Computed values

r2SCAN predicts that Li2Ce2Ge3 [Cmcm, No. 63] has a plasma frequency of 1.29 eV, a rms Fermi velocity of 2.26 ×10⁵ m/s, a resistivity times mean free path of 73.4 ×10⁻¹⁶ Ω m², a lowest plasma frequency of 0.85 eV, a highest plasma frequency of 1.47 eV and a resistivity times mean free path along best axis of 56.3 ×10⁻¹⁶ Ω m².
r2SCAN gives Fe5ZnAl2 [I4/mmm] a plasma frequency of 4.78 eV, a rms Fermi velocity of 3.55 ×10⁵ m/s, a resistivity times mean free path of 10.2 ×10⁻¹⁶ Ω m², a lowest plasma frequency of 4.75 eV, a highest plasma frequency of 4.79 eV and a resistivity times mean free path along best axis of 9.08 ×10⁻¹⁶ Ω m².
r2SCAN predicts that LaPtGe2 [Immm] has a plasma frequency of 3.23 eV, a rms Fermi velocity of 5.25 ×10⁵ m/s, a resistivity times mean free path of 26.2 ×10⁻¹⁶ Ω m², a lowest plasma frequency of 2.32 eV, a highest plasma frequency of 3.90 eV and a resistivity times mean free path along best axis of 19.0 ×10⁻¹⁶ Ω m².
r2SCAN gives In3Ga8Sn [P3m1] a plasma frequency of 8.29 eV, a rms Fermi velocity of 11.8 ×10⁵ m/s, a resistivity times mean free path of 8.83 ×10⁻¹⁶ Ω m², a lowest plasma frequency of 7.61 eV, a highest plasma frequency of 8.61 eV and a resistivity times mean free path along best axis of 8.34 ×10⁻¹⁶ Ω m².